Simulation summary

At the OFR2 level, Cu4Ge2Se3S3 (space group Pmm2) (Pmm2 order with 50% unlike pairs) (remark: doubtful: it includes the strain energy of another functional's geometry) shows an E − E(Pmm2 order, 56% unlike pairs) of 61.56 meV/atom.